diamond (C), (Ge_C–Mg_C) defect complex, charge 0, atom: Mg with 9 C at 1.83 to 2.12 Å and 1 Ge at 2.22 Å, part of the defect by HSE06 ΔSCF on r2SCAN geometries (remark: such values missed their lab check, which had only other elements; one k-point can split like atoms by about 0.3 eV; the frozen core may make Mg's shifts 10 to 20% too large) -> Mg 2p core-level shift with respect to Mg_C in the -2 charge state 4.83 eV
CH2CHCCH* on Al-terminated NiAl(100) by optB88-vdW//rev-vdW-DF2 (remark: the same calculation in rev-vdW-DF2 missed its lab check on binding energies) -> Gibbs free energy change on adsorption (harmonic) at 200 °C and 10 Pa -2.39 eV, Gibbs free energy change on adsorption (harmonic) at 300 °C and 10 Pa -2.09 eV, Gibbs free energy change on adsorption (harmonic) at 400 °C and 10 Pa -1.78 eV
reaction AlH(CH3)2* → AlH(CH3)* + CH3* on Al-terminated γ-TiAl(110) precovered with 3.7 CH3CH(CH3)O per nm², surface cell area 1.37 nm² by RPBE//rev-vdW-DF2 (remark: this method puts whole depositions too far uphill; an adsorbed state may be short-lived; the layer rearranges into a higher form than its reference, and a lower one may exist; the search may have missed a lower arrangement of the layer) -> reaction energy E_rxn, non-interacting separate adsorbates -0.41 eV
Al(C2H5)3 on the C2H5-modified Al3Ta(110) slab (aluminum termination, initial C2H5 surface density 5.0 per nm²), surface cell area 1.4 nm² by r2SCAN+rVV10//rev-vdW-DF2 (remark: the same calculation in rev-vdW-DF2 missed its lab check on clean surfaces; it may split as it lands; an adsorbed state may be short-lived; it binds differently on the clean surface) -> adsorption energy penalty vs. the clean surface (positive = weaker binding) 1.01 eV
amorphous gallium zinc oxide with an atomic Ga:Zn ratio of 1:5, O atom (bonded to 1 Ga and 2 Zn; 3.76 Å from the defect) at an O vacancy holding one H (charge +1; as H on metal; the missing O was bonded to 1 Ga and 3 Zn; nearest metals Zn at 1.9 Å, Ga at 2.0 Å, Zn at 2.0 Å, Zn at 2.4 Å and Zn at 3.1 Å) by r2SCAN meta-GGA (remark: such values missed their lab check; a learned potential made the glass) -> C_Q(¹⁷O) 5.26 MHz, asymmetry ηQ of the quadrupole coupling tensor 0.39
amorphous Ga-Zn oxide (Ga:Zn = 5:1), O atom (bonded to 4 Ga; to 3 Ga without the defect; 3.72 Å from the defect) at an O vacancy (charge +2; the missing O was bonded to 3 Ga; nearest metals Ga at 2.3 Å, Ga at 2.3 Å, Ga at 2.9 Å, Ga at 3.0 Å and Zn at 3.3 Å) by HSE06 on r2SCAN geometries (remark: such values missed their lab check; a learned potential made the glass; includes a lasting rearrangement of the glass) -> C_Q(¹⁷O) -2.96 MHz
cleavage of N(CH3)3* into CH3N(CH2)CH3* and H* on Al/Cu-terminated η2-CuAl(001) (setting with b shortest and a longest) by harmonic transition-state theory on optB88-vdW//rev-vdW-DF2 (remark: the same calculation in rev-vdW-DF2 missed its lab check on barriers) -> lg(k_fwd/s⁻¹) at 200 °C -2.1, lg(k_fwd/s⁻¹) at 300 °C 0.5, lg(k_fwd/s⁻¹) at 400 °C 2.3, log10 of the reverse rate constant in s⁻¹ at 300 °C, per site at unit coverages -1.6, log10 of the reaction probability per incident gas molecule at 300 °C -5.7
reaction chd* → cyclo[CH2CHCHCHCHCH]* + H* on Ir(111) precovered with 1.9 hfac per nm², 1.61 nm² cell, chd: 1,3-cyclohexadiene, hfac: hexafluoroacetylacetonate by harmonic transition-state theory on optB88-vdW//rev-vdW-DF2 (remark: the same calculation in rev-vdW-DF2 missed its lab check on clean surfaces' barriers; any barrier to entering the layer is left out; may be too fast, as any rise to the separated fragments isn't counted) -> log10 of the reactive sticking coefficient at 300 °C, neglecting site blocking by the layer 0.0
gallium antimonide GaSb in F-43m, Ga PKA, E_recoil = 6.91 eV, single run, T = 0 K, N = 144 atoms, CN = 4 (Sb), PKA direction [0.34 0.92 -1], 49° off the PKA→Sb bond vector, impact parameter b = 1.1 Å to Ga 4.2 Å ahead by r2SCAN molecular dynamics -> kinetic energy of the primary knock-on atom at 58.66 fs 3.13 eV, kinetic energy of the primary knock-on atom at 88.26 fs 1.91 eV, kinetic energy of the primary knock-on atom at 130.11 fs 0.56 eV, kinetic energy of the primary knock-on atom at 197.61 fs 0.08 eV, kinetic energy of the primary knock-on atom at 295.11 fs 0.08 eV, kinetic energy of the primary knock-on atom at 437.61 fs 0.02 eV
H2 adsorbed on Rh(111) precovered with 2.5 Me-amd per nm², 1.57 nm² cell, Me-amd: N,N'-dimethylacetamidinate by r2SCAN+rVV10//rev-vdW-DF2 (remark: the same calculation in rev-vdW-DF2 missed its lab check on clean surfaces; it may split as it lands; the slab's lower magnetic state isn't used; the clean surface's cell may differ in width) -> adsorption energy penalty vs. the clean surface (positive = weaker binding) 0.12 eV
In on Si's site near the interface of amorphous SiO2 on amorphous InGaZnO4, 1.4 Å into the amorphous SiO2 from interface 1, at a site bonded to 4 O by HSE06 hybrid DFT (remark: one site in one model; shallow levels aren't counted) -> stable charge state at the a-InGaZnO4 VBM 1 e, stable charge state at the CBM of amorphous InGaZnO4 -1 e
amorphous In-Zn oxide (In:Zn = 1:2), O atom (bonded to 3 In and 1 Zn; 3.06 Å from the defect) at an O vacancy (charge +2; the missing O was bonded to 1 In and 3 Zn; nearest metals Zn at 1.8 Å, In at 2.5 Å, Zn at 2.5 Å, Zn at 2.6 Å and In at 3.3 Å) by HSE06 on r2SCAN geometries (remark: such values missed their lab check; a learned potential made the glass; includes a lasting rearrangement of the glass) -> C_Q(¹⁷O) -2.55 MHz